Within r²SCAN+rVV10, a neutral P atom on N's site in H-covered GaN(0001) (H on three top atoms in four, 1.05 nm² cell) (remark: this method missed its lab check) is found to have a segregation energy, 6th atomic layer → 2nd atomic layer (negative = favourable) of -1.23 eV.
the gas-phase dissociative ionization e⁻ + Ru(PF3)5 → Ru(PF3)4⁺ + PF3 + 2 e⁻ was studied in ωB97M-V//ωB97X-D3(BJ) (remark: not checked against measurements), where its minimum energy thermochemically required for the reaction at 0 K equals 9.23 eV.
Within r²SCAN, an In atom (bonded to 6 O; 3.42 Å from the defect) at an O vacancy holding two H (charge 0; as two H on metals; the missing O was bonded to 2 In and 2 Ga; nearest metals Ga at 1.6 Å, Ga at 1.9 Å, In at 2.9 Å, In at 3.4 Å and In at 3.5 Å) in amorphous In-Ga-Zn oxide (In:Ga:Zn = 3:2:1) (remark: such values missed their lab check, which had only other elements; a learned potential made the glass; includes a lasting rearrangement of the glass) is found to have an indium-115 quadrupolar coupling C_Q of -159 MHz and a quadrupolar asymmetry parameter ηQ of 0.54.
the reaction Cu(hfac)(vtms)* → Cu(vtms)* + hfac* on Al/Cu-terminated η2-CuAl(001) (axes b < c < a) (hfac: hexafluoroacetylacetonate, vtms: vinyltrimethylsilane, SiC5H12) was studied in rev-vdW-DF2 (remark: it probably has a faster way to split), where its copper-oxygen distance in the activated complex (bond being broken) equals 3.20 Å, its magnitude of the imaginary vibrational wavenumber at the saddle point, slab kept rigid equals 32 cm-1, its net Bader charge of the adsorbate at the transition state equals -2.34 e and its ZPVE correction to the forward barrier height equals -0.01 eV.
Within r²SCAN, Y incorporated on the Zr sublattice (Y_Zr) in ordered Hf0.5Zr0.5O2 (Pc) (total magnetic moment 2 μB for q = +1 and 1 μB for q = 0) (remark: the same atoms are lower as another defect; one charge would lose its carrier to a band; the host also self-traps holes; such energies were too low in their lab check) is found to have a vertical photoionisation energy for hole release from charge state +1 of 0.66 eV.
Within ωB97M-V//ωB97X-D3(BJ), gaseous Cu(nacnac)(CNMe) (name: (N,N'-dimethyl-2,4-pentanediiminato)(methyl isocyanide)copper) (remark: not checked against measurements; the ion is at best metastable; a dipole-bound anion wouldn't show in this basis) is found to have an electron affinity (adiabatic) of -0.16 eV.
the first-order saddle point on the gas-phase ligand-exchange pathway from ScBr3 + SiH2Cl2 to ScHBr2 + SiHBrCl2 (step 1 of 2 along the singlet reaction coordinate) was studied in ωB97X-D3(BJ), where its modulus of the imaginary frequency ω‡ equals 113 cm-1, its Sc–Si bond length (additional bond between the reactants) equals 2.85 Å, its Mayer bond index of the additional Sc–Si bond joining the two reactants equals 0.20, its Sc–Cl bond length (additional bond between the reactants) equals 2.57 Å, its Mayer bond index of the additional Sc–Cl bond joining the two reactants equals 0.46 and its sum of Hirshfeld charges on the atoms of the first reactant equals -0.07 e.
the P21/c monoclinic phase of HfO2 with Y dopants on 6.25% of cation sites and Mo co-dopants on 3.12% (σ = 0, single SQS configuration, Hf29Y2MoO64) was studied in r²SCAN (remark: not checked against measurements), where its smallest of the three pseudocubic lattice parameters equals 5.127 Å, its middle pseudocubic lattice parameter equals 5.194 Å and its largest pseudocubic lattice parameter equals 5.310 Å.